DFT results

At the PET-OMat-S (machine-learned potential) level, Zr substituting for Sc in NaScO2 (I41/amd) (1 in 8) shows a substitution energy of 1.04 eV.